Computed values

compound	symmetry	theory	remark	calculated band gap [eV]
Al$_{4}$Fe$_{3}$Ru	P4/mmm, #123	HSE06 hybrid DFT	doubtful: it relaxed to a cell whose proportions differ from the given one's by over 8%	0.00
C$_{4}$H$_{12}$Br$_{4}$FeAs	F$\bar{4}$3m, #216	HSE06+D3	-	3.23